Computed values

| formula | case | method | remark | result |
|---|---|---|---|---|
| HOCl oxidation of the Ge–Ge linkage of GeH2(GeH3)-GeH3 (a molecular model of germanium) in water | 3 further explicit waters, etchant at 1 mol/L, one-step oxidation | r2SCAN-D4/SMD//B3LYP-D4 | this method missed its lab check; the change with temperature is unreliable; B3LYP-D4 and ωB97M-V disagree, so the saddle may be misplaced; ωB97M-V's barriers for Ge and SiGe are far above those from measured etch rates | log10 of the Eyring rate per bond in s⁻¹ (80 °C, 1 mol/L of etchant) -1.8 |
| Si-C bond-breaking step in wet etching of low-k SiCOH (modeled by the SiF3-CH3 cluster) by aqueous OH⁻ | 6 further explicit waters, etchant at 1 mol/L, associative path | LC-ωPBE-D3(BJ)/SMD//B3LYP-D4 | this method missed its lab check; the change with temperature is unreliable | log10 of the Eyring rate per bond in s⁻¹ (80 °C, 1 mol/L of etchant) -7.3 |
| In-O bond-breaking reaction in wet etching of In silicate (cluster model [In(OH)3-OSi(OH)3]⁻) by aqueous HCl | 3 further explicit waters, etchant at 1 mol/L, its parts already together, a path on which the metal first binds the new group | r2SCAN-D4/SMD//B3LYP-D4 | this method missed its lab check; the change with temperature is unreliable; the metal has fewer neighbors than in many solids, so may react far more easily than its film; the metal may hold too few waters; ωB97M-V's barriers on metals are below measured ones; forms with a further bridge, which can be much lower, were left out | log10 of the Eyring rate per bond in s⁻¹ (80 °C, 1 mol/L of preassociated etchant) 9.4 |
| Si(NHSiH3)2(NH2)-NHSiH3 + H3PO4 reaction in water (Si–N bond breaking, silicon nitride cluster model) | 3 further explicit waters, etchant at 1 mol/L, associative path | PBE0-D3(BJ)/SMD//B3LYP-D4 | this method missed its lab check; the change with temperature is unreliable; ωB97M-V's Si-N barriers are far below those from measured etch rates | log10 of the Eyring rate per bond in s⁻¹ (80 °C, 1 mol/L of etchant) 6.9; log10 of the Eyring rate per bond in s⁻¹ (160 °C, 1 mol/L of etchant) 7.1 |
| Si-C bond breaking in the Si(OH)3-CH2SiH3 model cluster for SiC or SiCO (etch species: OH⁻, solvent: water) | 4 further explicit waters, etchant at 1 mol/L, associative path | r2SCAN-D4/SMD//B3LYP-D4 | this method missed its lab check; the change with temperature is unreliable; B3LYP-D4 and ωB97M-V disagree, so the saddle may be misplaced | log10 of the Eyring rate per bond in s⁻¹ (80 °C, 1 mol/L of etchant) -3.1 |
| aqueous oxidation of the Si-C bond of Si(OH)3-CH3 (a cluster model of a low-k organosilicate) by HO2⁻ | 3 further explicit waters, etchant at 1 mol/L, multistep oxidation | r2SCAN-D4/SMD//B3LYP-D4 | this method missed its lab check; the change with temperature is unreliable | log10 of the Eyring rate per bond in s⁻¹ (80 °C, 1 mol/L of etchant) 1.6 |
| the aqueous cleavage of the In-O bond of In(OH)F(H2O)-OIn(OH)2(H2O) (a cluster model of In2O3) by HF with H3O⁺ | 3 further explicit waters, etchant at 1 mol/L, its parts already together, a path on which the metal first binds the new group | r2SCAN-D4/SMD//B3LYP-D4 | this method missed its lab check; the change with temperature is unreliable; the metal has fewer neighbors than in many solids, so may react far more easily than its film; the metal may hold too few waters; ωB97M-V's barriers on metals are below measured ones; forms with a further bridge, which can be much lower, were left out | log10 of the Eyring rate per bond in s⁻¹ (80 °C, 1 mol/L of preassociated etchant) 6.1 |
| breaking of the Si-O bond in a cluster model of SiO2, Si(OH)3-OSiH3, on reaction with F⁻ in the aqueous phase | 4 further explicit waters, etchant at 1 mol/L, associative path | ωB97M-V/C-PCM//B3LYP-D4 | this method missed its lab check; the change with temperature is unreliable | log10 of the Eyring rate per bond in s⁻¹ (80 °C, 1 mol/L of etchant) 3.4 |
| the aqueous cleavage of the Si-O bond of Si(OSiH3)2(OH)-OSiH3 (a cluster model of SiO2) by H2SO4 | 3 further explicit waters, etchant at 1 mol/L, its parts already together, associative path | r2SCAN-D4/SMD//B3LYP-D4 | this method missed its lab check; the change with temperature is unreliable | log10 of the Eyring rate per bond in s⁻¹ (80 °C, 1 mol/L of preassociated etchant) 0.7; log10 of the Eyring rate per bond in s⁻¹ (160 °C, 1 mol/L of preassociated etchant) 1.0 |
| aqueous reaction of water with Si(OH)3-NH2 (a model cluster for silicon nitride) that breaks the Si–N bond with the help of H2PO4⁻ | 3 further explicit waters, etchant at 1 mol/L, associative path | r2SCAN-D4/SMD//B3LYP-D4 | this method missed its lab check; the change with temperature is unreliable; ωB97M-V's Si-N barriers are far below those from measured etch rates | log10 of the Eyring rate per bond in s⁻¹ (80 °C, 1 mol/L of etchant) 10.2; log10 of the Eyring rate per bond in s⁻¹ (160 °C, 1 mol/L of etchant) 8.8 |
| aqueous Si-N scission with OH⁻ as the etching species (Si(NH2)3-N(CH3)2 cluster for SiCN) | 3 further explicit waters, etchant at 1 mol/L, associative path | ωB97M-V/C-PCM//B3LYP-D4 | this method missed its lab check; the change with temperature is unreliable; ωB97M-V's Si-N barriers are far below those from measured etch rates | log10 of the Eyring rate per bond in s⁻¹ (80 °C, 1 mol/L of etchant) -0.1 |
| aqueous oxidation of the Si-Si bond of SiH3-SiH3 (a cluster model of silicon) by H2O2 with HCl | 3 further explicit waters, etchant at 1 mol/L, its parts already together, one-step oxidation | PBE0-D3(BJ)/SMD//B3LYP-D4 | this method missed its lab check; the change with temperature is unreliable | log10 of the Eyring rate per bond in s⁻¹ (80 °C, 1 mol/L of preassociated etchant) -6.8 |
| aqueous cleavage of the As-O bond of As(OH)2-OAs(OH)2 (a cluster model of the native oxide of a III-V compound of As) by OH⁻ | 3 further explicit waters, etchant at 1 mol/L, associative path | ωB97M-V/C-PCM//B3LYP-D4 | this method missed its lab check; the change with temperature is unreliable | log10 of the Eyring rate per bond in s⁻¹ (80 °C, 1 mol/L of etchant) 2.7 |
| aqueous cleavage of the B-O bond of [B(OH)F2-OSiH3]⁻ (a cluster model of borosilicate glass) by HF | 3 further explicit waters, etchant at 1 mol/L, dissociative path | r2SCAN-D4/SMD//B3LYP-D4 | this method missed its lab check; the change with temperature is unreliable; rough, as its top isn't a saddle | log10 of the Eyring rate per bond in s⁻¹ (80 °C, 1 mol/L of etchant) 2.0 |
| the aqueous cleavage of the Si-C bond of Si(OH)3-CH3 (a cluster model of a low-k organosilicate) by acid hydrolysis with H3O⁺ | 3 further explicit waters, etchant at 1 mol/L, dissociative path | ωB97M-V/C-PCM//B3LYP-D4 | this method missed its lab check; the change with temperature is unreliable; probably too high, as the hydronium must stay beside the bond | log10 of the Eyring rate per bond in s⁻¹ (80 °C, 1 mol/L of etchant) -14.4; log10 of the Eyring rate per bond in s⁻¹ (160 °C, 1 mol/L of etchant) -11.2 |
| Si-C bond-breaking step in wet etching of low-k SiCOH (modeled by the SiF3-CH3 cluster) by aqueous HF2⁻ | no further explicit waters, etchant at 1 mol/L, associative path | ωB97M-V/C-PCM//B3LYP-D4 | this method missed its lab check; the change with temperature is unreliable; with so few waters the separated reactants lie too high, so the etchant seems too reactive | log10 of the Eyring rate per bond in s⁻¹ (80 °C, 1 mol/L of etchant) -4.7 |
| aqueous cleavage of the Si-O bond of Si(SiH3)3-OH (a cluster model of silicon) by HF with H3O⁺ | 3 further explicit waters, etchant at 1 mol/L, its parts already together, direct path with no adduct | ωB97M-V/C-PCM//B3LYP-D4 | this method missed its lab check; the change with temperature is unreliable | log10 of the Eyring rate per bond in s⁻¹ (80 °C, 1 mol/L of preassociated etchant) 4.2 |
| the aqueous cleavage of the Si-Si bond of SiH(OSiH3)(SiH3)-SiH3 (a cluster model of silicon's native oxide) by HF | 3 further explicit waters, etchant at 1 mol/L, associative path | r2SCAN-D4/SMD//B3LYP-D4 | this method missed its lab check; the change with temperature is unreliable | log10 of the Eyring rate per bond in s⁻¹ (80 °C, 1 mol/L of etchant) -1.0 |
| aqueous cleavage of the Ge-S bond of Ge(OH)3-SGeH3 (a cluster model of sulfur-passivated germanium) by water | 3 further explicit waters, in pure water, associative path | ωB97M-V/C-PCM//B3LYP-D4 | this method missed its lab check; the change with temperature is unreliable | log10 of the Eyring rate per bond in s⁻¹ (80 °C, in pure water) -2.5; log10 of the Eyring rate per bond in s⁻¹ (160 °C, in pure water) -1.6 |
| NH3-mediated Si–O bond hydrolysis in Si(OH)3–OSi(OH)3 (SiO2 cluster model) in water | 3 further explicit waters, etchant at 1 mol/L, associative path | PBE0-D3(BJ)/SMD//B3LYP-D4 | this method missed its lab check; the change with temperature is unreliable | log10 of the Eyring rate per bond in s⁻¹ (80 °C, 1 mol/L of etchant) 3.5 |
| acid hydrolysis of the Si–N bond in the silicon nitride cluster model SiH(OH)2-NHSiH3 by H3O⁺ in aqueous solution | 3 further explicit waters, etchant at 1 mol/L, associative path | LC-ωPBE-D3(BJ)/SMD//B3LYP-D4 | this method missed its lab check; the change with temperature is unreliable; the vibrations don't confirm a saddle; ωB97M-V's Si-N barriers are far below those from measured etch rates | log10 of the Eyring rate per bond in s⁻¹ (80 °C, 1 mol/L of etchant) 4.9; log10 of the Eyring rate per bond in s⁻¹ (160 °C, 1 mol/L of etchant) 4.6 |
| the aqueous cleavage of the Si-O bond of Si(OSiH3)2(OH)-OSiH3 (a cluster model of SiO2) by water (helped by H3PO4) | 3 further explicit waters, etchant at 1 mol/L, associative path | PBE0-D3(BJ)/SMD//B3LYP-D4 | this method missed its lab check; the change with temperature is unreliable | log10 of the Eyring rate per bond in s⁻¹ (80 °C, 1 mol/L of etchant) 1.1; log10 of the Eyring rate per bond in s⁻¹ (160 °C, 1 mol/L of etchant) 1.1 |
| reaction of HBr with Ga(OH)2(H2O)–AsH2 (model compound for GaAs) that cleaves the Ga–As linkage in aqueous solution | 3 further explicit waters, etchant at 1 mol/L, its parts already together, a path on which the metal first binds the new group | LC-ωPBE-D3(BJ)/SMD//B3LYP-D4 | this method missed its lab check; the change with temperature is unreliable; the metal has fewer neighbors than in many solids, so may react far more easily than its film; the metal may hold too few waters; ωB97M-V's barriers on metals are below measured ones | log10 of the Eyring rate per bond in s⁻¹ (80 °C, 1 mol/L of preassociated etchant) 3.0 |
| aqueous oxidation of the Si-H bond of Si(OSiH3)3-H (a cluster model of silicon's native oxide) by H2O2 with H3O⁺ | 3 further explicit waters, etchant at 1 mol/L, its parts already together, multistep oxidation | PBE0-D3(BJ)/SMD//B3LYP-D4 | this method missed its lab check; the change with temperature is unreliable | log10 of the Eyring rate per bond in s⁻¹ (80 °C, 1 mol/L of preassociated etchant) -4.8 |
| the aqueous cleavage of the Ge-O bond of Ge(OH)3-OSi(OH)3 (a cluster model of SiGe's oxide) by HF with H3O⁺ | 3 further explicit waters, etchant at 1 mol/L, its parts already together, associative path | PBE0-D3(BJ)/SMD//B3LYP-D4 | this method missed its lab check; the change with temperature is unreliable | log10 of the Eyring rate per bond in s⁻¹ (80 °C, 1 mol/L of preassociated etchant) 6.3 |
| the aqueous cleavage of the Si-N bond of Si(NH2)F2-N(SiH3)2 (a cluster model of silicon nitride) by H3PO4 | 3 further explicit waters, etchant at 1 mol/L, associative path | r2SCAN-D4/SMD//B3LYP-D4 | this method missed its lab check; the change with temperature is unreliable; ωB97M-V's Si-N barriers are far below those from measured etch rates | log10 of the Eyring rate per bond in s⁻¹ (80 °C, 1 mol/L of etchant) 6.3; log10 of the Eyring rate per bond in s⁻¹ (160 °C, 1 mol/L of etchant) 5.4 |
| F⁻ attack on B(OH)F–OSi(OH)3 with B–O bond rupture in water (molecular model of borosilicate glass) | 3 further explicit waters, etchant at 1 mol/L, associative path | ωB97M-V/C-PCM//B3LYP-D4 | this method missed its lab check; the change with temperature is unreliable; rough, as its top isn't a saddle | log10 of the Eyring rate per bond in s⁻¹ (80 °C, 1 mol/L of etchant) -2.5 |
| F⁻-induced Si–N bond scission in Si(NH2)2(OH)-NH2 (a cluster representing silicon nitride) in water | 3 further explicit waters, etchant at 1 mol/L, associative path | PBE0-D3(BJ)/SMD//B3LYP-D4 | this method missed its lab check; the change with temperature is unreliable; ωB97M-V's Si-N barriers are far below those from measured etch rates | log10 of the Eyring rate per bond in s⁻¹ (80 °C, 1 mol/L of etchant) 2.2 |
| aqueous cleavage of the Ga-O bond of Ga(OH)2(H2O)-OIn(OH)2(H2O) (a cluster model of an oxide of In, Ga, Zn or Sn, such as IGZO or ITO) by HF with H3O⁺ | 3 further explicit waters, etchant at 1 mol/L, its parts already together, a path on which the metal first binds the new group | r2SCAN-D4/SMD//B3LYP-D4 | this method missed its lab check; the change with temperature is unreliable; the metal has fewer neighbors than in many solids, so may react far more easily than its film; the metal may hold too few waters; ωB97M-V's barriers on metals are below measured ones; forms with a further bridge, which can be much lower, were left out | log10 of the Eyring rate per bond in s⁻¹ (80 °C, 1 mol/L of preassociated etchant) 5.1 |
| SiH(OH)2-NHSiH3 + H2O reaction in aqueous solution (Si–N cleavage, silicon nitride cluster model) | 3 further explicit waters, in pure water, direct path with no adduct | LC-ωPBE-D3(BJ)/SMD//B3LYP-D4 | this method missed its lab check; the change with temperature is unreliable; ωB97M-V's Si-N barriers are far below those from measured etch rates | log10 of the Eyring rate per bond in s⁻¹ (80 °C, in pure water) -0.6; log10 of the Eyring rate per bond in s⁻¹ (160 °C, in pure water) 0.5 |
| aqueous cleavage of the Si-O bond of Si(OH)2(O⁻)-OSiH3 (a cluster model of SiO2 in an alkali) by HF | 3 further explicit waters, etchant at 1 mol/L, associative path | r2SCAN-D4/SMD//B3LYP-D4 | this method missed its lab check; the change with temperature is unreliable | log10 of the Eyring rate per bond in s⁻¹ (80 °C, 1 mol/L of etchant) 6.2 |
| the aqueous cleavage of the Si-O bond of Si(OSi(OH)3)(OH)2-OSi(OH)3 (a cluster model of SiO2) by HF | 3 further explicit waters, etchant at 1 mol/L, associative path | LC-ωPBE-D3(BJ)/SMD//B3LYP-D4 | this method missed its lab check; the change with temperature is unreliable | log10 of the Eyring rate per bond in s⁻¹ (80 °C, 1 mol/L of etchant) 3.1 |